Simulation summary

Compound & Space group & Method & Result \\
\hline
K2PdH4 & I4/mmm & DFT-r2SCAN & energy above the ground-state hull 0.0 meV atom⁻¹; E_coh 2.52 eV/atom; density 2.42 g/cm³ \\
SrBiCuS3 & Cmcm & r2SCAN shifted to the HSE06 gap+SOC & photon energy hν at the 10 per micron onset of direct absorption 2.23 eV; direct absorption coefficient at 589 nm 5.3 per μm \\
SnZnIr₂ & #139 & DFT-r2SCAN & Sn 5p electron count per atom (filled states) 2.9; Sn 5p-band center vs. EF (occupied states) -5.05 eV \\
HgRb₆O₂ & #162 & r2SCAN+rVV10 & mean Bader effective charge QB of Rb 0.66 e; mean Bader effective charge QB of Hg -0.98 e; mean Bader effective charge QB of O -1.48 e \\